Calculated properties

Task: estimate the r2SCAN with hybrid band edges result for amorphous GeMgO3 on 4H-SiC (remark: a learned potential made the glass).
Answer: VBM of the semiconductor relative to the insulator 2.946 eV

Q: What does r²SCAN give for Mg in place of Ga or In at the interface of In0.25Ga0.75N on GaN(0001) (2.85×10¹⁴ per cm²)?
A: The E_seg (relative to bulk GaN) is -0.10 eV, the E_seg (relative to bulk In0.25Ga0.75N) is 0.02 eV and the partition energy E_part (in In0.25Ga0.75N − in GaN) is -0.12 eV.

Q: What does HSE give for Co substituting for Ni at the NiSi(001)/Si(001) interface (1.12×10¹⁴ cm⁻²) (remark: an idealized interface; the same calculation in r2SCAN failed its lab check)?
A: The electron Schottky barrier height is 0.86 eV and the p-type Schottky barrier height is 0.29 eV.

Task: estimate the r²SCAN result for substitutional Sc on the Ti site at the C49-TiSi2(021)/Si(110) interface (1.19×10¹⁴ cm⁻²) (remark: an idealized interface; this method failed its lab check).
Answer: electron Schottky barrier height 0.41 eV and p-type Schottky barrier height 0.37 eV

Task: estimate the r2SCAN+rVV10 result for Ti5Si4(100) on top of TiO2(110) (P4_2/mnm).
Answer: shortest film–substrate distance 1.98 Å and interfacial dipole shift -1.22 eV

Task: estimate the r2SCAN+rVV10 result for Ba4Ta2O9(10-10) on top of monoclinic Al2O3(100).
Answer: W_sep 0.50 J m⁻², shortest film–substrate distance 1.93 Å and interfacial dipole shift -2.33 eV

Task: estimate the r2SCAN+rVV10 with HSE06 band edges result for single-layer antimonene contacted by Sc(10-10) (remark: the sheet didn't stay whole; this method failed a lab check: a barrier's change between two contacts, against spectra).
Answer: n-type Schottky barrier 1.351 eV and p-type Schottky barrier 0.118 eV

Task: estimate the r2SCAN+rVV10 with HSE06 band edges result for P63/mmc MoSe2(0001) on R-3m Ba3P2O8(0001).
Answer: VBM of the film relative to the substrate 0.40 eV and CBM of the film relative to the substrate -5.25 eV